Computed values

crystal, case, theory, remark, quadrupole coupling C_Q of ¹⁷O [MHz]
amorphous InGaZnO4 of low density (5.53 g/cm³), "O atom (bonded to 2 In and 1 Ga at 1.83 to 2.16 Å), defect-free, quenched sample 3", LAK on r2SCAN geometries, such values missed their lab check; a learned potential made the glass, 5.27